- reaction O2* → 2 O* on Ru(0001) precovered with 2.9 tmm per nm², 1.02 nm² cell, tmm: trimethylenemethane: rev-vdW-DF2 (remark: this method missed its lab check on clean surfaces' barriers; any barrier to entering the layer is left out; no saddle, as the path falls straight to the products; the top lies below the separated reactants or products) energy of the highest point on the proposed path relative to the gas-phase reactant -2.34 eV
- surface reaction SiH3OC(CH3)(CHC(CH3)(O))_ads → acac_ads + SiH3_ads on Rh(111), acac: acetylacetonate: r2SCAN+rVV10//rev-vdW-DF2 (remark: the same calculation in rev-vdW-DF2 missed its lab check; the barrier may be far too high, as the path may not begin at the reactant's lowest pose; it probably has a faster way to split; no saddle was found on the path; the slab's lower magnetic state isn't used; a reactant or product has no intact minimum; further bonds break past the saddle) energy of the highest point on the proposed path relative to the gas-phase reactant -1.14 eV
- the reaction MoO2Cl2* → MoO2Cl* + Cl* on Mo(110) precovered with 10.7 O per nm², 1.12 nm² cell: r2SCAN+rVV10//rev-vdW-DF2 (remark: the same calculation in rev-vdW-DF2 missed its lab check on clean surfaces' barriers; the layer has a lower arrangement that the search missed; the barrier may be far too high, as the path may not begin at the reactant's lowest pose; the layer rearranges into a higher form than its reference, and a lower one may exist; no saddle was found on the path) energy of the highest point on the proposed path relative to the gas-phase reactant -2.36 eV, adsorbate-induced change in the proposed pathway's maximum energy with respect to the clean surface (gas reference) 2.69 eV
- the reaction SiH2(CH3)2* → SiH2CH3* + CH3* on Ir(111): RPBE//rev-vdW-DF2 (remark: it probably has a faster way to split; no saddle was found on the path; a reactant or product has no intact minimum; further bonds break past the saddle) energy of the highest point on the proposed path relative to the gas-phase reactant 0.22 eV